Calculated properties

Calculations on Na₆MnCl₈ in No. 225 with r²SCAN+U yield a second-order elastic constant C11 of 48.8 GPa, a second-order elastic constant C12 of 11.1 GPa and a second-order elastic constant C44 of 12.5 GPa.
With r2SCAN, we obtain for BaNiSi in No. 64 a second-order elastic constant C44 of 47.2 GPa, a second-order elastic constant C55 of 13.2 GPa and a second-order elastic constant C66 of 12.8 GPa.
With r2SCAN, we obtain for YIrGe in No. 62 a second-order elastic constant C11 of 231 GPa, a second-order elastic constant C12 of 70.9 GPa, a second-order elastic constant C13 of 108 GPa, a second-order elastic constant C22 of 245 GPa, a second-order elastic constant C23 of 128 GPa and a second-order elastic constant C33 of 214 GPa.
Calculations on Nb₂Zn₃Al₃ in No. 47 with r2SCAN yield a second-order elastic constant C44 of 94.9 GPa, a second-order elastic constant C55 of 89.6 GPa and a second-order elastic constant C66 of 106 GPa.
Calculations on CrAl₁₀ in No. 227 with r2SCAN yield a second-order elastic constant C11 of 135 GPa, a second-order elastic constant C12 of 67.7 GPa and a second-order elastic constant C44 of 61.8 GPa.
With r2SCAN, we obtain for YPt₂In in No. 194 a second-order elastic constant C11 of 195 GPa, a second-order elastic constant C12 of 133 GPa, a second-order elastic constant C13 of 96.8 GPa, a second-order elastic constant C33 of 180 GPa and a second-order elastic constant C44 of 46.7 GPa.
Calculations on YPtGa in No. 62 with r2SCAN yield a second-order elastic constant C44 of 57.7 GPa, a second-order elastic constant C55 of 15.3 GPa and a second-order elastic constant C66 of 28.6 GPa.
Calculations on CaGd₂O₄ in No. 62 with r2SCAN yield a second-order elastic constant C44 of 65.3 GPa, a second-order elastic constant C55 of 58.4 GPa and a second-order elastic constant C66 of 47.7 GPa.
With r2SCAN, we obtain for ZnMoN2 in P63mc a second-order elastic constant C11 of 454 GPa, a second-order elastic constant C12 of 149 GPa, a second-order elastic constant C13 of 111 GPa, a second-order elastic constant C33 of 673 GPa and a second-order elastic constant C44 of 71.6 GPa.
Calculations on MnNiRuAl in No. 216 with r2SCAN yield a second-order elastic constant C11 of 291 GPa, a second-order elastic constant C12 of 143 GPa and a second-order elastic constant C44 of 133 GPa.
With r2SCAN, we obtain for Ge₃O₄ in No. 135 a second-order elastic constant C11 of 101 GPa, a second-order elastic constant C12 of 90.8 GPa, a second-order elastic constant C13 of 46.5 GPa, a second-order elastic constant C33 of 244 GPa, a second-order elastic constant C44 of 37.8 GPa and a second-order elastic constant C66 of 63.9 GPa.
With r²SCAN+rVV10, we obtain for C20H24CuN2O4 in P-1 a second-order elastic constant C24 of 4.6 GPa, a second-order elastic constant C25 of 1.5 GPa, a second-order elastic constant C26 of 10.6 GPa, a second-order elastic constant C34 of 6.7 GPa, a second-order elastic constant C35 of -10.3 GPa and a second-order elastic constant C36 of -8.1 GPa.